Computed values

r²SCAN predicts that a neutral Sr-site vacancy in monoclinic Sr2ScRuO6 (space group C2/m) (30-atom cell) (remark: not the ground state) has a computed electronic gap between occupied and empty levels of 0.000 eV.